First-principles data

r²SCAN predicts that an O atom (neighbours Ga at 1.81 Å (which has 4 O), Ga at 1.86 Å (5 O), Ga at 2.08 Å (4 O); 2.18 Å from the defect) at an O vacancy (charge 0; the missing O was bonded to 3 Ga; nearest metals Ga at 1.4 Å, Ga at 1.7 Å, Ga at 2.3 Å, Ga at 3.0 Å and Ga at 3.6 Å) in amorphous Ga₂O₃ (remark: such values missed their lab check; a learned potential made the glass) has a ¹⁷O quadrupole coupling constant (C_Q) of 4.12 MHz and an EFG asymmetry parameter η of 0.67. LAK on r2SCAN geometries gives an O atom (bonded to 2 In and 1 Zn at 1.96 to 2.11 Å) in amorphous In-Ga-Zn oxide (In:Ga:Zn = 5:1:6) (defect-free, quenched sample 7) (remark: such values missed their lab check; a learned potential made the glass; the sign means little, as η is near 1) a ¹⁷O quadrupole coupling constant (C_Q) of -4.70 MHz.